First-principles data

r2SCAN + SOC gives K₂CAsPO₇ (space group P2₁/m, No. 11) a hole-band spin splitting of 0.00 meV, a valence-band spin-splitting coefficient α of 0.00 eV Å, a conduction-band spin splitting of 0.00 meV and a linear spin-splitting coefficient of the conduction band of 0.00 eV Å. r2SCAN+rVV10 predicts that InTeF (space group P21/m) has a CBM effective mass of 0.36 m₀. r2SCAN+rVV10 gives LaBiSb (space group Cmce, No. 64) an electronic density of states N(EF) with SO coupling of 0.23 per eV per atom. HSE06 gives ScCoRuSi (space group F-43m, No. 216) a calculated energy band gap of 0.15 eV. r2SCAN gives YZrPd6 (space group P4/mmm) a mean atoms-in-molecules (AIM) charge on Y of 1.72 e, a mean atoms-in-molecules (AIM) charge on Zr of 1.81 e and a mean atoms-in-molecules (AIM) charge on Pd of -0.59 e. r2SCAN+rVV10 shifted to the HSE06 gap gives SrYInCl6 (space group P-31c) an index of refraction at 589 nm for light polarized perpendicular to the c-axis of 1.82 and a nc(589 nm) of 1.80. r2SCAN gives FeNi₅ (space group Cmmm, No. 65) an elastic stiffness C11 of 297 GPa, an elastic stiffness C12 of 174 GPa, an elastic stiffness C13 of 169 GPa, an elastic stiffness C22 of 297 GPa, an elastic stiffness C23 of 171 GPa and an elastic stiffness C33 of 297 GPa. r2SCAN shifted to the HSE06 gap predicts that RbK2CuF6 (space group P21/c) has a zero-frequency electronic refractive index of 1.48, an electronic part of the relative permittivity (εel) of 2.20, a real refractive index (589 nm) of 1.50, a Δn (long-wavelength limit) of 0.008, a birefringence at 589 nm of 0.009 and an Abbe number (νd) of 32. r2SCAN+rVV10 predicts that Sc₅GeBi₄ (space group I4/m, No. 87) has a σ_abs/V for a small spherical nanoparticle in water at λ = 400–700 nm of 13 μm²/μm³ and a σ_abs/V for a small spherical nanoparticle in water at λ = 700–1350 nm of 6.8 μm²/μm³. r2SCAN gives LaNiSi (space group P21/c) an average volume per atom of 20.1 Å3/atom. r2SCAN gives NaGd₃Ti₂Sb₂O₁₄ (space group C2/m, No. 12) a CBM effective mass of 2.30 m₀. r2SCAN shifted to the HSE06 gap predicts that dicalcium stannate (space group Imma, No. 74) has a direct absorption edge (α = 1 μm⁻¹) of 4.24 eV, a calculated absorption onset relative to the band gap of 0.50 eV, a direct absorption edge (α = 10 μm⁻¹) of 5.45 eV, a 589 nm absorption coefficient due to k-conserving transitions of 0.00 per μm and an ideal solar cell efficiency for a 0.5 μm thick absorber with direct absorption only of 0.0 %.